According to r2SCAN, hexagonal SrPdPt3B in P6/mmm, No. 191 has a bulk modulus of 158 GPa. According to r2SCAN, tetragonal LaCuGeN in P4/nmm, No. 129 has a permittivity at 633 nm (ε1) of 4.2 and a permittivity at 633 nm (ε2) of 8.2.